1. Cu2O(100) representing native copper oxide (bridging OH density 5.6 nm⁻²) versus a-SiO2 (OH density 4.1 nm⁻²), initial uptake of MoCl5 after the inhibitor aniline (100 Pa; a layer with a one-molecule gap in each cell wherever it stays), precursor supplied at 10 Pa: transition-state theory on rev-vdW-DF2//r²SCAN+rVV10 (no better than guessing on published processes) (remark: this method missed its lab check on sticking probabilities; first steps on ideal surfaces, not a film's selectivity; one patch of a glass that a learned potential made; the slab has a lower form; this approach missed its lab check on selectivity; uptake on SiO2 may be too low; uptake on oxidised Cu is rough) log10 of the uptake rate on oxidised Cu over that on SiO2 (400 °C) -0.7